| Compound | System | Theory | Remark | Quadrupole coupling C_Q of ¹⁷O [MHz] |
|---|---|---|---|---|
| InGaZnO$_{4}$ (amorphous, low density, 5.53 g/cm³) | O atom (bonded to 1 In and 2 Ga at 1.82 to 2.21 Å), non-defective cell, melt-quench realization 7 | r²SCAN with semicore states | such values missed their lab check; a learned potential made the glass | 5.51 |